{"formula": "h-BN", "sg": "P63/mmc", "case": "substitutional O on the N site adjacent to substitutional Al on the B site, at the measured lattice, charge 0, spin 1/2, about Cs symmetry, nucleus: B with 3 N at 1.44 to 1.45 Å, 2.51 Å from the atom with the most spin, mean of 2 alike", "xc": "DD-PBE0 on HSE06 geometries", "isotropic hyperfine parameter a for ¹¹B [MHz]": -1.05, "A_dip(¹¹B) (A∥ = A_iso + 2A_dip) [MHz]": -0.76, "C_Q(¹¹B) [MHz]": 3.66, "net spin within the atom's Voronoi cell [electrons]": 0.012}